Computed values

[r2SCAN+rVV10] borophosphosilicate glass with a 3:2:14 molar ratio of boron to phosphorus to silicon (model composition Si₂₈B₆P₄O₇₅), reaction P=O + HCl → P(Cl)-OH of one molecule with one P=O bond, at one 1.46 Å bond picked as typical, with the attacked P bonded to 4 O, and the double bond's O to 1 P, in the product (remark: the glass is a bond-switching model; the molecule splits at another bond first): Bader charge of the attacked P = 3.55 e, Bader charge of the double bond's O = -1.38 e, Bader charge of the molecule's Cl = -0.57 e, Bader charge of the transferred H = 0.64 e
[r2SCAN+rVV10] phosphosilicate glass with one P to eight Si (modelled as Si32P4O74), reaction P-O + CH3OH → P-OCH3 + H-O of one molecule with one P-O bond, at one 1.58 Å bond picked as typical, with the attacked P bonded to 4 O, and the leaving O to 2 P at an angle of 132° to the bond, with the molecule beside it, before it reacts (remark: the glass is a bond-switching model): Bader charge of the attacked P = 3.77 e, Bader charge of the leaving O = -1.55 e, Bader charge of the molecule's O = -1.23 e, Bader charge of the transferred H = 0.66 e